DFT results

GGA-PBEsol predicts that Fe2S3N [C2/m] (C2/m configuration, 0% heteroatomic pairs) has a net magnetic moment μ of 0.17 μB per atom.
optB88-vdW predicts that MnS2 [P63mc] (-2.4% biaxial strain in the (0001) plane) has a net magnetic moment μ of 0.89 μB per atom.
OFR2 predicts that WC-type VC has a net magnetic moment μ of 0.37 μB per atom.
HSE predicts that intermetallic YFeIn [C2/m] (at 6 GPa) (remark: doubtful: it relaxed to a cell whose proportions differ from the given one's by over 8%) has a net magnetic moment μ of 0.86 μB per atom.
GGA-PBEsol gives titanium vanadium chromium nitride (TiV2CrN4) [Cmmm] (remark: doubtful) a net magnetic moment μ of 0.04 μB per atom.
DFT-LDA gives calcium cobalt gold silicide (CaCoAuSi2) [I-4m2] a net magnetic moment μ of 0.14 μB per atom.
AM05 gives intermetallic Ni6PtPd [Fm-3m] a net magnetic moment μ of 0.57 μB per atom.
HSE gives Hf2TiVO8 [Immm] a net magnetic moment μ of 0.08 μB per atom.
TM predicts that titanium cobalt germanide (TiCoGe) [P-62m] has a net magnetic moment μ of 0.10 μB per atom.
MS2 gives intermetallic ZrMn2 [Fd-3m] a net magnetic moment μ of 0.53 μB per atom.
r²SCAN predicts that Cr8Co [I4/mmm] (+2.4% uniaxial strain along [100]) (remark: doubtful) has a net magnetic moment μ of 0.37 μB per atom.
DFT-LDA gives intermetallic PtNi7 [P-6m2] (+2.4% biaxial strain parallel to (0001)) a net magnetic moment μ of 0.60 μB per atom.